DFT results

monoclinic In₄Ga₂P₃As₃ (No. 8), -1.5% biaxial strain in the (001) plane by PET-OMat-S+D3(BJ) (machine-learned potential) => elastic strain energy 4.456 meV atom⁻¹, mean in-plane stress (negative in compression) -1.921 GPa
In2GaAs3 (Cc), +4.5% shear strain between [001] and [010] by GGA-PBE => elastic strain energy 5.304 meV atom⁻¹, shear stress 1.411 GPa
titanium dioxide (anatase), -1.5% uniaxial strain along [001] by GGA-PBE => elastic strain energy 0.979 meV atom⁻¹, stress along the uniaxial loading direction (positive for tension) -1.628 GPa
monoclinic TaNbC (No. 10), +1% biaxial strain in the (001) plane, other dimensions held by PET-OMat-S (machine-learned potential) => elastic strain energy 4.612 meV atom⁻¹, mean in-plane stress (negative in compression) 5.128 GPa
rhombohedral Cd₂Hg₂ZnTe₅ (No. 160), +0.75% biaxial strain in the (0001) plane by MACE-MPA-0 (machine-learned potential) => elastic strain energy 0.844 meV atom⁻¹, mean in-plane stress (negative in compression) 0.504 GPa
Sr3Ru2O7 (I4/mmm), -1.5% biaxial strain in the (100) plane by PET-OMat-S (machine-learned potential) => elastic strain energy 4.847 meV atom⁻¹, mean in-plane stress (negative in compression) -3.969 GPa
monoclinic Ga₃PAs₂ (No. 9), +2.25% biaxial strain in the (010) plane by PET-OMat-S+D3(BJ) (machine-learned potential) => elastic strain energy 10.39 meV atom⁻¹, mean in-plane stress (negative in compression) 3.270 GPa
rh-indium oxide, -1% biaxial strain in the (11-20) plane by PBE+D3(BJ) => elastic strain energy 1.870 meV atom⁻¹, mean in-plane stress (negative in compression) -2.299 GPa
TaNbN (Cm), -1.6% biaxial strain in the (001) plane by MACE-MPA-0 (machine-learned potential) => elastic strain energy 8.016 meV atom⁻¹, mean in-plane stress (negative in compression) -5.900 GPa
trigonal ordered Sn₀.₅Ge₀.₅ (No. 156), +2% biaxial strain in the (0001) plane by LDA => elastic strain energy 7.354 meV atom⁻¹, mean in-plane stress (negative in compression) 2.037 GPa
trigonal ordered HgS₀.₂₅Se₀.₇₅ (No. 156), -1.2% biaxial strain in the (0001) plane by GGA-PBEsol => elastic strain energy 2.203 meV atom⁻¹, mean in-plane stress (negative in compression) -1.024 GPa
orthorhombic AuCuAl₄ (No. 66), -1.2% uniaxial strain along [100] by MACE-MPA-0 (machine-learned potential) => elastic strain energy 1.029 meV atom⁻¹, stress along the uniaxial loading direction (positive for tension) -1.728 GPa
InGa3AlSb5 (R3m), +2% biaxial strain in the (0001) plane by GGA-PBE => elastic strain energy 6.935 meV atom⁻¹, mean in-plane stress (negative in compression) 1.736 GPa
cubic MgCdGa₄O₈ (No. 216), -1% uniaxial strain along [110] by GGA-PBEsol => elastic strain energy 0.677 meV atom⁻¹, stress along the uniaxial loading direction (positive for tension) -1.829 GPa
SiSn (Pmma), -0.8% biaxial strain in the (001) plane by PET-MAD-S 1.6 (machine-learned potential) => elastic strain energy 1.050 meV atom⁻¹, mean in-plane stress (negative in compression) -0.786 GPa
rhombohedral ordered Ga₀.₅Al₁.₅O₃ (No. 148), +2% uniaxial strain along [11-20], other dimensions held by GGA-PBE => elastic strain energy 4.349 meV atom⁻¹, stress along the uniaxial loading direction (positive for tension) 8.004 GPa